Computed values

| formula | space group | case | functional | remark | highest spin moment of any atom [Bohr magnetons] |
|---|---|---|---|---|---|
| KNaRu2O6 | C2/c | Sr substituting for K, 1 in 4 | r²SCAN | not the ground state | 0.497 |